Calculated properties

## 3C-gallium phosphide, Ga self-interstitial, N↑ − N↓ equivalent to 0 μB at q = +3 and 1 μB at q = +2
HISS results
remark: such values missed their lab check
emission linewidth at 0 K for electron capture by the +3 charge state: 0.17 eV
luminescence band width at 0 K for capture of a hole by the defect with charge +2: 0.17 eV

## SiC (silicon carbide) [F-43m], B substituting for C at the C-core Lomer edge dislocation, Burgers vector 1/2⟨110⟩, line along ⟨110⟩, glide plane (001), core structure: 5/7 ring, one defect per 12.3 Å of line
DFT (r2SCAN) results
remark: not checked against measurements; the crystal between the cell's cores is strongly sheared
Fermi level above the bulk VBM at which the defect at the core changes between charge states +1 and 0: 0.49 eV
Fermi level above the bulk VBM at which the defect at the core changes between charge states 0 and -1: 0.87 eV
bulk defect level (+1/0) above E$_v$: 0.03 eV
bulk defect level (0/-1) above E$_v$: 0.42 eV

## freestanding anatase-phase (I41/amd) TiO$_2$ nanosheet with (101) faces and 6 cation layers, 2×1 cell, bare, 2 Sc_Ti + 1 V_O per 39 Å² cell, dopants in the second cation layer
LDA on r2SCAN+rVV10 geometries results
remark: not checked against measurements
solution energy (taking up bixbyite Sc2O3 and giving off rutile TiO2): 1.016 eV per Sc
Δ(E$_{vac}$,near − E$_{vac}$,far) on doping (faces near to and far from the dopants): -0.46 eV

## a regular Si-N bond near the interface of nitrided SiO2 on the polar faces of 4H-SiC, 0.3 Å into the amorphous SiO2 from interface 1, the Si face, (0001), of 4H-SiC against nitrided SiO2, total charge 0, reaction: among the atoms of Si-N + HCl, a step that breaks Si-C and Cl-H and forms Si-Cl, Si-C and N-H
r2SCAN+rVV10 results
remark: one path at one site in one model; the reactants have a lower arrangement; not checked against measurements
ΔE$_{IS}$ vs. neutral site + HCl(g): 1.57 eV

## rutile SnO2 [P42/mnm], Mn on Sn's site, charge -1, spin 2, about C2h symmetry, nucleus: Sn with 6 O at 2.00 to 2.08 Å, 3.71 Å from the atom with the most spin, mean of 2 alike
PBEsol on HSE06 geometries results
local spin population from Voronoi analysis: 0.003 electrons

## ordered Mg$_{0.25}$Zn$_{0.75}$Se [P-43m], substitutional C impurity at the Se site, alloy with ordered site occupancies
r2SCAN with HSE06 band edges results
E$_{ZPL}$ (hole capture, initial charge -2): 1.95 eV
d$_{FC}$ (hole capture, initial charge state -2): 0.44 eV
mean phonon energy of the q → q + 1 hole-capture transition with q = -2: 39 meV
lower bound on the HR factor for hole capture at charge -2: 11.2
classical nonradiative hole-trapping barrier (defect charge -2 before capture): 1.32 eV
luminescence band width at 300 K for capture of a hole by the defect with charge -2: 0.38 eV

## ferroelectric orthorhombic hafnia, substitutional Ta impurity at the Hf site next to a substitutional Si impurity at the Hf site, charge -2, spin 1/2, about C1 symmetry, nucleus: Ta with 7 O at 1.99 to 2.34 Å, part of the defect and with the most spin
DD-PBE0 on HSE06 geometries results
remark: transition-metal guests' couplings missed their lab check; much of the isotropic part may be the PAW potential's error; the PAW potential made test molecules' isotropic parts too large; the electron may be partly the host's own; the orbital term is left out, and may be large; the isotropic part lacks core polarization
isotropic hyperfine interaction parameter for tantalum-181: -554 MHz

## gaseous Mo(OMe)3, name: trimethoxomolybdenum
binary-encounter-Bethe (BEB) theory on Hartree-Fock orbitals with an ωB97M-V threshold results
remark: not checked against measurements
total EI cross section (8 eV): 0.0369 Å²
total EI cross section (10 eV): 0.349 Å²
total EI cross section (12 eV): 0.780 Å²
total EI cross section (15 eV): 2.25 Å²